First-principles data

1. amorphous InGaZnO4 generated with a cooling rate of 270 K/ps, Zn atom (bonded to 4 O; 3.16 Å from the defect) at interstitial H (charge -1; as a hydroxyl; nearest metals Zn at 2.4 Å, Zn at 2.5 Å, Ga at 2.5 Å, Zn at 2.9 Å and Zn at 3.1 Å): r2SCAN meta-GGA (remark: such values missed their lab check; a learned potential made the glass; metals trap two of the electrons, and in HSE06 such forms are almost never as stable as charge +1) ⁶⁷Zn quadrupolar coupling constant C_Q 13.2 MHz, EFG asymmetry parameter η 0.64